Computed values

At the r²SCAN level, CrMo₅N₆ (space group No. 12) (using the Hf₅CrN₆ cell parameters) (remark: doubtful) shows an average distance from each atom to its closest neighbor of 2.154 Å and a mean bond length between the Mo site and its 6 nearest neighbours of 2.266 Å.
According to GGA-PBEsol, Ag₅Al₄Co (space group No. 123) (using the Ir₅CoAl₄ cell parameters) has an average distance from each atom to its closest neighbor of 2.559 Å and a mean bond length between the Ag site and its 8 nearest neighbours of 2.581 Å.
At the r²SCAN level, La₂MgO₆Sn (space group No. 148) (using the MgLa₂VO₆ cell parameters) shows an average distance from each atom to its closest neighbor of 2.061 Å and a mean bond length between the Sn site and its 6 nearest neighbours of 2.013 Å.
At the r²SCAN level, Cr8Co6PdPt (space group P2/m) (on the lattice of Ti8Co6PdPt) shows an average distance from each atom to its closest neighbor of 2.527 Å and a mean bond length between the Cr site and its 14 nearest neighbours of 2.807 Å.
At the r²SCAN level, Ni2Cu3Au3 (space group P2/m) (on the lattice of Pt2Cu3Au3) shows an average distance from each atom to its closest neighbor of 2.654 Å and a mean bond length between the Ni site and its 12 nearest neighbours of 2.695 Å.
According to GGA-PBEsol, AlMg₂NaSe₄ (space group No. 121) (using the Mg₂AgAlSe₄ cell parameters) has an average distance from each atom to its closest neighbor of 2.457 Å and a mean bond length between the Na site and its 4 nearest neighbours of 2.718 Å.
At the r2SCAN+rVV10 level, Mo₂S₆Ti (space group No. 162) (using the Hf₂TiS₆ cell parameters) shows an average distance from each atom to its closest neighbor of 2.473 Å and a mean bond length between the Mo site and its 6 nearest neighbours of 2.473 Å.
According to r²SCAN, MoCu3 (space group P63/mmc) (on the lattice of MoCo3) has an average distance from each atom to its closest neighbor of 2.479 Å and a mean bond length between the Cu site and its 12 nearest neighbours of 2.520 Å.
According to r2SCAN+rVV10, PtSe₂Te₂V (space group No. 164) (using the TaPtSe₂Te₂ cell parameters) has an average distance from each atom to its closest neighbor of 2.619 Å and a mean bond length between the V site and its 6 nearest neighbours of 2.726 Å.
According to HSE, MgCdHg2S4 (space group P3m1) (on the lattice of MgCdHg2Se4) has an average distance from each atom to its closest neighbor of 2.631 Å and a mean bond length between the S site and its 4 nearest neighbours of 2.650 Å.
At the r²SCAN level, Co₃CuS₄Se₄ (space group No. 12) (shear strain of +1.5% between the [010] and [100] directions) shows an average distance from each atom to its closest neighbor of 2.277 Å, a shortest Cu–neighbor distance in the first coordination shell of 2.260 Å and a maximum distance from Cu to its first-shell neighbors of 2.261 Å.
According to r²SCAN, BaBiPS₄ (space group No. 12) (using the BaBiBS₄ cell parameters) has an average distance from each atom to its closest neighbor of 2.301 Å and a mean bond length between the P site and its 3 nearest neighbours of 2.010 Å.
According to r²SCAN, HfLa₂Pt₄Sc₂Zr (space group No. 21) (shear strain of +2.25% between the [100] and [001] directions) has an average distance from each atom to its closest neighbor of 2.830 Å, a shortest Pt–neighbor distance in the first coordination shell of 2.661 Å and a maximum distance from Pt to its first-shell neighbors of 2.722 Å.
According to r²SCAN, Pb2FeTaO6 (space group Pmm2) (+2% uniaxial strain along [001], other dimensions held) (remark: not the ground state) has an average distance from each atom to its closest neighbor of 2.015 Å, a shortest Pb–neighbor distance in the first coordination shell of 2.376 Å and a maximum distance from Pb to its first-shell neighbors of 3.285 Å.
At the r²SCAN level, CoN₂V₃ (space group No. 194) (using the V₃ZnN₂ cell parameters) (remark: doubtful) shows an average distance from each atom to its closest neighbor of 2.129 Å and a mean bond length between the Co site and its 12 nearest neighbours of 2.752 Å.
At the GGA-PBEsol level, In₂Lu₆N (space group No. 225) (using the Sc₆In₂N cell parameters) shows an average distance from each atom to its closest neighbor of 2.428 Å and a mean distance between the Lu site and its first-shell neighbors of 2.221 Å.